Calculations on the second transition state in the aqueous cleavage of the Si-O bond of SiF3-OSi(OH)3 (a cluster model of SiO2) by water (helped by F⁻) (3 further explicit waters, etchant at 1 mol/L, associative path; at this point: Si-O forms) with B3LYP-D4/C-PCM yield a Si-O distance (bond to the leaving group) of 1.656 Å, a magnitude of the imaginary frequency of 67 cm-1, a Si-O distance (forming bond) of 3.113 Å and an angle between the forming bond and the bond to the leaving group of 78 degrees.
With B3LYP-D4/C-PCM, we obtain for the third transition structure of water cleaving the Si-O bond of Si(OSiH$_3$)F$_2$-OSiH$_3$ (SiO$_2$ cluster model) in aqueous solution (6 further explicit waters, in pure water, associative path; at this point: Si-O breaks and H transfer) a Si-O distance (bond to the leaving group) of 2.236 Å and a magnitude of the imaginary frequency of 154 cm-1.